First-principles data

compound & symmetry & case & functional & remark & nearest-neighbor distance of H in bulk, q = +1 [Å] & Löwdin partial charge of H in the bulk for the +1 charge state [e] \\
\hline
InP & F-43m & interstitial H at the P core of the Lomer edge dislocation, Burgers vector 1/2⟨110⟩, line along ⟨110⟩, glide plane (001), core structure: 5/7 ring, one defect per 16.7 Å of line & r2SCAN meta-GGA & the crystal between the cell's cores is strongly sheared & 1.42 & -0.02 \\